Calculated properties

WC run on potassium gold cobalt oxide K₂AuCoO₄ in Pm, no. 6 finished: calculated widest DOS gap near the Fermi level EF = 0.283 eV, calculated energy separation between the highest filled and lowest empty states = 0.283 eV
r²SCAN run on L12 Ni₃Ge in Pm3̄m, no. 221, Li_Ge, 1/8 substitution finished: mean density of states in a window of roughly ±0.4 eV centred on EF = 0.600 states/eV per atom, spin polarization around the Fermi energy = -33.57 %, total spin moment per cell = 4.503 Bohr magnetons, maximum local spin moment = 0.261 Bohr magnetons
r²SCAN run on CaMnF6 in C2/m, (100) surface, 11.7 Å film finished: EA = 5.98 eV
PET-OMat-S (machine-learned potential) run on ScAgZn2 in Fm-3m, (110) surface, 9.0 Å film finished: E_surf = 1.07 J/m2
r²SCAN run on Au₂Cu₄Sn₃Bi₃ intermetallic in P3m1, no. 156 finished: lattice constant a = 4.344 angstrom, unit-cell parameter c = 15.75 angstrom
PET-OMat-S (machine-learned potential) run on SrMgAg₂Ga₂ intermetallic in P3̄m1, no. 164 (remark: without LO-TO splitting) finished: ω_max(Γ) = 202 cm^-1
HSE run on CdZn₃S₃Se in Pma2, no. 28, neutral V_Zn (next to 2 S and 2 Se), cell size N_atoms = 32 (remark: doubtful: the run may have ended in a false, metastable or unconverged electronic or spin state) finished: calculated widest DOS gap near the Fermi level EF = 2.478 eV, total spin moment per cell = 0.250 Bohr magnetons, maximum local spin moment = 0.039 Bohr magnetons
HSE run on Sr2Au3Al6 in P-62m (remark: doubtful: it includes the strain energy of another functional's geometry) finished: E_form = -0.52 eV/atom